Compound; Case; Functional; Total magnetic moment per cell [μ_B]; Largest single-site spin moment (m_max) [μ_B]
wolframite-type InVO4; Zr-on-vanadium substitution, 1 of 4 replaced; N12; 0.999; 0.411